When Lu substituting for Sc (site 1 of 3) in Sc5SiS5 in C2/m (1 in 20) is calculated with HSE, the DOS within ~0.4 eV of E_F is 0.182 states/eV per atom.

When Sr on the Y site in CuAgY in I4mm, tetragonal (1 out of 9) is calculated with mBEEF (remark: doubtful: it includes the strain energy of another functional's geometry), the substitution energy E_sub is 1.15 eV.

When the (001) surface of Sc3As2S in Immm (11.3 Å film) is calculated with r2SCAN+rVV10, the DOS within ~0.2 eV of E_F is 0.443 states/eV per atom.

We ran mBEEF on PtCuCaGe2 in I-4m2, tetragonal and found that its DOS within ~0.4 eV of E_F is 0.423 states/eV per atom.

When a neutral Sb vacancy (site 1 of 4) in GaAl3Sb4 in P3m1 (32-atom cell) is calculated with GGA-PBEsol (remark: doubtful: the moment doesn't fit the electron count, so bands are partly filled on this k-mesh), the total magnetic moment per cell is 0.667 μB and the maximum local spin moment is 0.041 μB.

We ran r2SCAN+rVV10 on the (100) face of AlAg2BO4 in I-4, tetragonal (7.2 Å thick) and found that its E_surf is 1.80 J m-2.

We ran PET-MAD-S 1.6 (machine-learned potential) on SnSc4Se2S in Imma, orthorhombic and found that its Hill shear modulus is 39.43 GPa, its E_VRH is 99.82 GPa, its frequency of the highest optical mode at Γ in the computed cell is 265.0 1/cm, its alloy formation enthalpy from the Cmmm parent compounds Sc4SnSe3 and Sc4SnS3 is 17.02 meV atom⁻¹, its Poisson's ratio (Voigt–Reuss–Hill average) is 0.266 and its longitudinal wave velocity of the polycrystalline aggregate is 5.080 km s⁻¹.

When Co on the Ir site in Ni3IrY2 in R-3m, rhombohedral (1 out of 4) is calculated with MS-PBEl, the DOS within ~0.4 eV of E_F is 0.823 states/eV per atom, the spin polarization P close to the Fermi level is -13.54 %, the total magnetic moment per cell is 2.084 μB and the maximum local spin moment is 1.182 μB.

We ran HSE on the (001) face of OsK2Br6 in C2/m, monoclinic (5.9 Å thick) and found that its maximum local spin moment is 1.481 μB.

When Cd on the Zn site in ilmenite-type ZnSiO3 in R-3, rhombohedral (1 out of 8) is calculated with r2SCAN+D3(BJ)-ATM, the theoretical widest gap in the density of states around E_F is 4.475 eV and the theoretical highest occupied to lowest unoccupied eigenvalue gap is 4.475 eV.

When the (110) surface of Gd2OS2 in P21/c (10.6 Å film) is calculated with GGA-PBEsol, the E_surf is 1.10 J m-2.

When Ga2Ag8Sb in C2/m, monoclinic is calculated with LDA, the volume per atom is 16.6 Å³/atom.

We ran GGA-PBEsol on a neutral O monovacancy (site 5 of 5) in OsBa2HO6 in Cm, monoclinic (supercell size: 30 atoms) (remark: not the ground state; doubtful: the cell isn't fully relaxed) and found that its theoretical widest gap in the density of states around E_F is 1.240 eV and its theoretical highest occupied to lowest unoccupied eigenvalue gap is 0.000 eV.

When the (010) face of Zr3S in Cmcm, orthorhombic (10.0 Å thick) is calculated with HSE, the WF is 3.88 eV.

When a neutral Te monovacancy (site 3 of 3) in ordered GeS0.375Te0.625 in Cm, monoclinic (32-atom cell, chemical potentials of the pure elements) is calculated with r²SCAN (remark: doubtful: it includes the strain energy of another functional's geometry), the defect formation enthalpy ΔH_f is 1.82 eV.

When Ba on the Sr site in SrO2 in Cmcm, orthorhombic (doped with 12.5% barium) is calculated with r2SCAN+rVV10, the theoretical widest gap in the density of states around E_F is 2.880 eV and the theoretical highest occupied to lowest unoccupied eigenvalue gap is 2.880 eV.

We ran vdW-DF3-opt1 on a two-dimensional structure of Li2TeCl6 in P-31m, trigonal (1L) and found that its conduction band minimum below the vacuum level is 4.47 eV.

We ran r2SCAN+SOC on Se on the S site (site 1 of 3) in a sheet of Ga2In2S3Te3 (1 out of 6) and found that its theoretical widest gap in the density of states around E_F is 0.545 eV and its theoretical highest occupied to lowest unoccupied eigenvalue gap is 0.545 eV.

When Zr3SeS in Cmcm, orthorhombic is calculated with PET-MAD-S 1.6 (machine-learned potential), the incompressibility is 76 GPa.

We ran HSE on InPu in P4/mmm, tetragonal and found that its total magnetic moment per atom is 2.84 μ_B/atom.

We ran optB88-vdW on a neutral Al-on-Ti antisite defect (next to 8 Al, 1 Ta and 3 Ti) in Al6TaTi5 in Cmmm, orthorhombic (36-atom cell, chemical potentials of the pure elements) (remark: doubtful: it includes the strain energy of another functional's geometry) and found that its defect formation enthalpy ΔH_f is 0.28 eV.

When W substituting for V (site 2 of 8) in V2IrCoGe2 in Pm (1 in 16) is calculated with r2SCAN+SOC (remark: doubtful: it includes the strain energy of another functional's geometry), the substitution energy E_sub is 1.40 eV.

When a neutral Al monovacancy in Al2Sc in Cmmm, orthorhombic (supercell size: 72 atoms) is calculated with HSE, the DOS within ~0.4 eV of E_F is 0.331 states/eV per atom.

When Sn2InCu in P4/mmm, tetragonal is calculated with HSE (remark: doubtful: it includes the strain energy of another functional's geometry), the E_form is 0.11 eV atom⁻¹.

We ran r²SCAN on Zn on the Cu site in CuTi5Sb2 in C2/c, monoclinic (1 out of 4) and found that its lattice parameter a is 11.60 Å, its b-axis lattice constant is 10.41 Å, its c-axis length is 5.134 Å, its average bond length at the dopant site (10 nearest neighbors) is 2.687 Å and its relative change in mean atomic volume is 0.316 %.

When ordered MgS0.5Te0.5 in R3m, rhombohedral is calculated with HSE, the theoretical widest gap in the density of states around E_F is 2.328 eV and the theoretical highest occupied to lowest unoccupied eigenvalue gap is 2.328 eV.

We ran GGA-PBEsol on Cr on the W site in WZnF6 in R-3, rhombohedral (1 out of 4) and found that its DOS within ~0.4 eV of E_F is 0.368 states/eV per atom, its spin polarization P close to the Fermi level is 98.73 %, its total magnetic moment per cell is 8 μB and its maximum local spin moment is 2.536 μB.

We ran GW (G0W0 from r2SCAN) on a neutral Ag-on-Sb antisite in AgSbO3 in C2/m (30-atom cell) and found that its theoretical widest gap in the density of states around E_F is 1.291 eV and its theoretical highest occupied to lowest unoccupied eigenvalue gap is 1.291 eV. In the lab, undoped AgSbO3 (phase not stated) shows a band gap of 2.4 eV.

When Zn2CdS3 in P31m, trigonal is calculated with HSE, the E_form is -0.89 eV atom⁻¹.

We ran HSE on a neutral Pb-on-Sn antisite defect in a sheet of SnPbSe2 (supercell size: 36 atoms) and found that its theoretical widest gap in the density of states around E_F is 1.252 eV and its theoretical highest occupied to lowest unoccupied eigenvalue gap is 1.252 eV.

When BiSc2SbTe6 in P1, triclinic is calculated with LDA, the theoretical widest gap in the density of states around E_F is 0.842 eV and the theoretical highest occupied to lowest unoccupied eigenvalue gap is 0.842 eV.

When a two-dimensional structure of CuB2C8N8 in C2/m, monoclinic (2-layer slab) is calculated with HSE06+D3, the valence band maximum below the vacuum level is 10.80 eV.